Calculated properties

Mg3Zn5S7Se (P3m1), under biaxial strain of +1% in the (11-20) plane by PET-OMat-S (machine-learned potential) → total energy per atom referenced to zero strain 1.413 meV/atom, half-trace of the in-plane stress tensor (compression negative) 1.059 GPa